First-principles data

* aqueous [Ba(C6H5O7)(H2O)5]⁻, distorted dodecahedral, singlet, ligand bound by 1 alcohol OH and 2 carboxyl O, protonated at coordinated alcohol O; ligand, in any protonation state: citrate: B3LYP-D4/C-PCM with no outer waters shortest Ba–O bond distance to the ligand's carboxyl O 2.707 Å, maximum bond length d(Ba–O) to the ligand's carboxyl oxygen 2.830 Å, bond length from Ba to the ligand's alcohol OH 2.793 Å, shortest Ba–OH2 bond length 2.803 Å, Ba–H2O bond length (max) 2.897 Å